DFT results

At the MACE-MPA-0+D3(BJ) (machine-learned potential) level, Ta₃NbN₄O₄ (space group Cm) shows a bulk modulus of 200 GPa.

At the mBJ level, Bi substituting for Mg in MgO (space group Fm-3m) (1 in 16) shows a theoretical widest band gap in the vicinity of the Fermi level of 4.354 eV and a theoretical energy gap between occupied and unoccupied states of 0.000 eV. Measurements on undoped MgO (Fm-3m) find a band gap of 7.8 eV (direct).

According to HSE06@PBE, a two-dimensional (2D) nanosheet of BiSbTe₃ (space group P2₁/m) (2 layers) has an ionization potential (IP) of 4.87 eV.

At the DFT (PBE) level, MgZnSiO₄ (space group Imma) shows a unit-cell parameter a of 5.758 Å, a lattice parameter b of 5.846 Å, a cell parameter along the c axis of 8.194 Å, a calculated density of 4.377 g/cm³, a mean NN distance of 1.800 Å and a mean bond length at the Si site for 4-fold coordination of 1.679 Å.

According to rev-vdW-DF2, the (110) face of ThCl₄ (thorium chloride) (space group I4₁/amd) (17.9 Å film) has an electron affinity (EA) of 4.67 eV.

At the DFT (PBEsol) level, a neutral native B interstitial (Bᵢ) in LaB₆ (lanthanum boride) (space group Pm3̄m) (28-atom cell) shows a N(E) within ~0.4 eV of E_F of 0.135 states/eV per atom.

According to PBE+D3, a Br dopant on a S site (BrS) (site 1 of 3) in Rb₂GeS₃ (space group C2/m) (16.7% Br) has a net μ_spin per cell of 1 μB and a maximum local spin moment of 0.335 μB.

At the DFT (PBEsol) level, the Mo-W-Sn compound Mo₂WSn₆ (space group C222) (remark: doubtful: it includes the strain energy of another functional's geometry) shows a ΔE_mix vs. P6222 MoSn₂ and P6222 WSn₂ of -2.790 meV/atom.

According to DFT (PBE), the Sn₃CGe₂ (112̄0) surface (space group P3m1) (6.2 Å film) has a work function φ of 4.39 eV.

At the DFT (PBEsol) level, Ti₂Pt₂SiGe (space group P4̄m2) shows a calculated density of 9.583 g/cm³, a mean NN distance of 2.538 Å, a mean bond length at the Ge site for 4-fold coordination of 2.570 Å and a mean bond length at the Si site for 4-fold coordination of 2.522 Å.

According to DFT (PBEsol), Ga2CO (space group R3m) has a N(E) within ~0.2 eV of E_F of 0.127 states/eV per atom, a polycrystalline shear modulus in the Voigt-Reuss-Hill approximation of 57.19 GPa, a VRH Young's modulus of 151.4 GPa, an elastic stiffness coefficient c11 of 251.9 GPa, an elastic stiffness coefficient c12 of 139.7 GPa and an elastic stiffness coefficient c13 of 70.66 GPa.

At the r2SCAN meta-GGA level, the (10-10) surface of Ta2N (space group P-31m) (9.1 Å film) shows a work function φ of 4.09 eV.

According to r2SCAN meta-GGA, the (110) face of Nb₄V₂C₃ (niobium vanadium carbide) (space group C2/m) (6.0 Å film) has a work function φ of 3.15 eV.

According to SevenNet-0 (machine-learned potential), Ta₃ReS₄Te₄ (space group Pm) (remark: doubtful: it includes the strain energy of another functional's geometry) has a formation energy from the elements of -0.62 eV atom⁻¹.

At the RPBE level, WMoSi4 (space group C2/m) shows a formation energy from the elements of -0.37 eV atom⁻¹.

According to WC, a (100)-oriented film of Pt₂NiTe₃ (platinum nickel telluride) (about 8 Å thick (on the ordered crystal's own axes)) has a N(E) within ~0.2 eV of E_F of 0.526 states/eV per atom.

According to GLLB-SC, a two-dimensional (2D) nanosheet of SiC (space group P6̄m2) (1 layer) has a theoretical VBM–CBM gap of 4.53 eV. In the lab, bulk SiC (6H, P63mc) shows a band gap of 2.9 eV (300 K, indirect).

At the DFT (PBE) level, Ni4Si3Ge (space group Pm) (remark: doubtful: it includes the strain energy of another functional's geometry) shows a formation energy from the elements of -0.39 eV atom⁻¹.

According to DFT (PBEsol), Al₄AsP₃ (space group P4̄3m) has a calculated density of 2.722 g/cm³, a mean NN distance of 2.384 Å, a unit-cell parameter a of 5.520 Å, a mean bond length at the P site for 4-fold coordination of 2.377 Å and a mean bond length at the As site for 4-fold coordination of 2.430 Å.

According to DFT (PBE), a Sn dopant on a Sb site (SnSb) in In₃As₂Sb (space group I4̄m2) (1 in 5) (remark: doubtful) has a net μ_spin per cell of 0.001 μB and a maximum local spin moment of 0.000 μB.

At the DFT (PBE) level, a (100) film of NbMo (about 8 Å thick) shows a theoretical VBM–CBM gap of 0.00 eV.

According to DFT (PBEsol), the CuYOS (112̄0) surface (space group R3m) (11.4 Å film) has a mean NN distance of 2.159 Å, a distance between the top and bottom atomic planes of the slab of 10.43 Å and a shortest interatomic distance of 2.035 Å.

According to RPBE, Zr2CN (space group Pmmm) (under +3% of biaxial strain in the (100) plane ({110} on the underlying cubic axes)) has a N(E) within ~0.4 eV of E_F of 0.259 states/eV per atom.

At the DFT-LDA level, a two-dimensional (2D) nanosheet of Ga₂SeS (space group P3m1) (1 layer) (remark: doubtful) shows an electron affinity (EA) of 4.05 eV.